Compound; Space group; Method; Average electron effective mass [m_e]
Mg6S5Te; C222; r2SCAN meta-GGA; 0.32